Formula  Symmetry  Method  Remark  Result
monoclinic Cs3Bi2V3O12(110) surface  C2/c  DFT (r2SCAN)  perhaps lowered by a distortion  surface energy 0.4 J/m²
Cd3Zn5Br16  P2/m  r2SCAN+rVV10  -  bulk modulus 24 GPa